DFT results

r2SCAN+rVV10//rev-vdW-DF2 gives CH3OH(ads) on Mo(321) precovered with cyclopentadienyl (Cp) groups at 2.4 per nm² (in-plane cell area 1.67 nm²) (remark: the same calculation in rev-vdW-DF2 missed its lab check on clean surfaces; the layer has a lower arrangement that the search missed; the clean surface's cell may differ in width) a coverage-induced change in adsorption energy from the clean surface (positive if weaker) of 0.45 eV.